Computed values

Formula & Case & Method & Remark & Result \\
\hline
non-crystalline Ga-Zn oxide of metal composition Ga:Zn = 2:1 & O atom (neighbours Ga at 1.81 Å (which has 4 O), Zn at 1.93 Å (4 O), Zn at 1.95 Å (4 O)), defect-free, melt-quenched sample 7 & r2SCAN meta-GGA & not checked against measurements; a learned potential made the glass & O 1s BE shift (initial state only) vs. mean O BE of the defect-free film -0.83 eV \\
non-crystalline In-Ga oxide of metal composition In:Ga = 1:5 & O atom (bonded to 4 Ga; 3.82 Å from the defect) at interstitial H (charge +1; as a hydroxyl; nearest metals Ga at 2.3 Å, Ga at 2.5 Å, In at 2.5 Å, Ga at 2.6 Å and Ga at 3.0 Å) & r2SCAN meta-GGA & not checked against measurements; a learned potential made the glass; without the cell's charged background, about 0.2 eV higher per unit of positive charge; with the core hole its sign may differ & O 1s BE shift (initial state only) vs. mean O BE of the defect-free film 0.07 eV; initial-state contribution to the O 1s binding energy shift, referenced to the same atom with no defect present 0.04 eV \\
amorphous phase of In-Ga-Zn-O with 3:2:1 cation stoichiometry & O atom (bonded to 2 In and 1 Ga; 2.88 Å from the defect) at an O vacancy holding one H (charge +1; as H on metal; the missing O was bonded to 2 In and 1 Ga; nearest metals Ga at 1.8 Å, In at 2.2 Å, In at 2.3 Å, In at 3.6 Å and Ga at 3.7 Å) & r2SCAN meta-GGA & not checked against measurements; a learned potential made the glass; without the cell's charged background, about 0.2 eV higher per unit of positive charge; with the core hole its sign may differ & O 1s BE shift (initial state only) vs. mean O BE of the defect-free film -0.47 eV; initial-state contribution to the O 1s binding energy shift, referenced to the same atom with no defect present 0.33 eV \\
non-crystalline In-Ga oxide of metal composition In:Ga = 1:2 & O atom (bonded to 3 Ga; 3.14 Å from the defect) at an O vacancy (charge +2; the missing O was bonded to 3 Ga; nearest metals Ga at 2.2 Å, Ga at 2.6 Å, Ga at 2.6 Å, Ga at 3.1 Å and Ga at 3.2 Å) & r2SCAN meta-GGA & not checked against measurements; a learned potential made the glass; includes a lasting rearrangement of the glass; without the cell's charged background, about 0.2 eV higher per unit of positive charge; with the core hole its sign may differ & O 1s BE shift (initial state only) vs. mean O BE of the defect-free film 0.78 eV; initial-state contribution to the O 1s binding energy shift, referenced to the same atom with no defect present 0.57 eV \\
non-crystalline Ga-Zn oxide of metal composition Ga:Zn = 1:5 & O atom (bonded to 2 Ga and 2 Zn; to 1 Ga and 3 Zn without the defect; 2.31 Å from the defect) at an O vacancy (charge 0; the missing O was bonded to 2 Ga and 1 Zn; nearest metals Ga at 1.3 Å, Ga at 1.5 Å, Zn at 2.6 Å, Zn at 3.1 Å and Zn at 3.1 Å) & r2SCAN meta-GGA & not checked against measurements; a learned potential made the glass; with the core hole its sign may differ & O 1s BE shift (initial state only) vs. mean O BE of the defect-free film 0.18 eV; initial-state contribution to the O 1s binding energy shift, referenced to the same atom with no defect present 0.27 eV \\
amorphous phase of In-Ga-Zn-O with 2:1:3 cation stoichiometry & O atom (bonded to 1 In, 1 Ga and 2 Zn; 3.67 Å from the defect) at interstitial H (charge -1; as a hydroxyl; nearest metals Zn at 2.3 Å, In at 2.5 Å, Zn at 2.6 Å, In at 2.8 Å and In at 2.8 Å) & r2SCAN meta-GGA & not checked against measurements; a learned potential made the glass; it may ionize in a larger cell; metals trap two of the electrons, and in HSE06 such forms are almost never as stable as charge +1; without the cell's charged background, about 0.2 eV higher per unit of positive charge; with the core hole its sign may differ & O 1s BE shift (initial state only) vs. mean O BE of the defect-free film 0.22 eV; initial-state contribution to the O 1s binding energy shift, referenced to the same atom with no defect present 0.01 eV \\
amorphous Ga-Zn oxide (Ga:Zn = 5:1) & O atom (bonded to 2 Ga and 1 Zn; 3.98 Å from the defect) at interstitial H (charge -1; as a hydroxyl; nearest metals Ga at 2.3 Å, Ga at 2.4 Å, Ga at 2.6 Å, Zn at 2.7 Å and Ga at 3.1 Å) & r2SCAN meta-GGA & not checked against measurements; a learned potential made the glass; metals trap two of the electrons; without the cell's charged background, about 0.2 eV higher per unit of positive charge; with the core hole its sign may differ & O 1s BE shift (initial state only) vs. mean O BE of the defect-free film -0.29 eV; initial-state contribution to the O 1s binding energy shift, referenced to the same atom with no defect present -0.13 eV \\
amorphous phase of In-Ga-Zn-O with 3:1:1 cation stoichiometry & O atom (bonded to 2 In, 1 Ga and 1 Zn; 3.82 Å from the defect) at interstitial H (charge -1; as H on metal; nearest metals In at 1.8 Å, In at 2.3 Å, In at 2.7 Å, In at 3.0 Å and Ga at 3.2 Å) & r2SCAN meta-GGA & not checked against measurements; a learned potential made the glass; usually not the lowest form at this charge; without the cell's charged background, about 0.2 eV higher per unit of positive charge; with the core hole its sign may differ & O 1s BE shift (initial state only) vs. mean O BE of the defect-free film -0.49 eV; initial-state contribution to the O 1s binding energy shift, referenced to the same atom with no defect present 0.22 eV \\
non-crystalline In-Ga oxide of metal composition In:Ga = 1:1 & O atom (bonded to 2 In and 2 Ga; 3.31 Å from the defect) at interstitial H (charge -1; as a hydroxyl; nearest metals In at 2.4 Å, Ga at 2.4 Å, Ga at 2.5 Å, Ga at 2.8 Å and Ga at 3.1 Å) & r2SCAN meta-GGA & not checked against measurements; a learned potential made the glass; it may ionize in a larger cell; metals trap two of the electrons, and in HSE06 such forms are almost never as stable as charge +1; without the cell's charged background, about 0.2 eV higher per unit of positive charge; with the core hole its sign may differ & O 1s BE shift (initial state only) vs. mean O BE of the defect-free film -0.14 eV; initial-state contribution to the O 1s binding energy shift, referenced to the same atom with no defect present -0.33 eV \\
non-crystalline In-Zn oxide of metal composition In:Zn = 2:1 & O atom (bonded to 4 In; 3.27 Å from the defect) at an O vacancy with one H 3.3 Å away (charge -1; as H on metal; the missing O was bonded to 3 In and 1 Zn; the metals nearest to the vacant site are In at 1.8 Å, In at 1.9 Å, In at 2.0 Å, In at 3.4 Å and In at 3.5 Å) & r2SCAN meta-GGA & not checked against measurements; a learned potential made the glass; metals trap two of the electrons, and in HSE06 such forms are almost never as stable as charge +1; without the cell's charged background, about 0.2 eV higher per unit of positive charge; with the core hole its sign may differ & O 1s BE shift (initial state only) vs. mean O BE of the defect-free film 0.12 eV; initial-state contribution to the O 1s binding energy shift, referenced to the same atom with no defect present -0.08 eV \\
amorphous Ga-Zn oxide (Ga:Zn = 1:1) & O atom (bonded to 2 Ga and 1 Zn; 3.15 Å from the defect) at interstitial H (charge -1; as a hydroxyl; nearest metals Ga at 2.5 Å, Zn at 2.6 Å, Zn at 2.8 Å, Zn at 2.8 Å and Ga at 3.1 Å) & r2SCAN meta-GGA & not checked against measurements; a learned potential made the glass; metals trap two of the electrons; includes a lasting rearrangement of the glass; without the cell's charged background, about 0.2 eV higher per unit of positive charge; with the core hole its sign may differ & O 1s BE shift (initial state only) vs. mean O BE of the defect-free film -0.26 eV; initial-state contribution to the O 1s binding energy shift, referenced to the same atom with no defect present -0.18 eV \\
melt-quenched amorphous InGaZnO₄ (quench rate 3 K/ps) & O atom (bonded to 3 In and 1 Ga; 2.75 Å from the defect) at an O vacancy (charge +2; the missing O was bonded to 2 In and 1 Ga; nearest metals Ga at 2.3 Å, In at 2.5 Å, Zn at 2.6 Å, In at 2.9 Å and Zn at 3.2 Å) & r2SCAN meta-GGA & not checked against measurements; a learned potential made the glass; includes a lasting rearrangement of the glass; without the cell's charged background, about 0.2 eV higher per unit of positive charge; with the core hole its sign may differ & O 1s BE shift (initial state only) vs. mean O BE of the defect-free film 0.73 eV; initial-state contribution to the O 1s binding energy shift, referenced to the same atom with no defect present 0.24 eV \\